Calculations on double perovskite EuNaCs2F6 (U: 5, valence: 3) with r2SCAN+U, with Eu³⁺ and U = 5 eV yield an energy position of the topmost occupied 4f state from r²SCAN+U of -0.8 eV and a position of the lowest unoccupied 4f level (r2SCAN+U) of 4.1 eV.